Computed values

Calculations on hole-type charge carriers in petedunnite (CaZnSi2O6) with r²SCAN + SOC yield a peak τ-scaled power factor σS²/τ at 300 K of 11 ×10¹⁰ W/(m K² s), a peak τ-scaled power factor σS²/τ at 600 K of 18 ×10¹⁰ W/(m K² s) and a peak τ-scaled power factor σS²/τ at 900 K of 20 ×10¹⁰ W/(m K² s).
Calculations on n-type carriers in gallium tin oxide (Ga2SnO4) (Ama2) with HSE06 + SOC yield a peak τ-scaled power factor σS²/τ at 300 K of 17 ×10¹⁰ W/(m K² s), a peak τ-scaled power factor σS²/τ at 600 K of 38 ×10¹⁰ W/(m K² s) and a peak τ-scaled power factor σS²/τ at 900 K of 49 ×10¹⁰ W/(m K² s).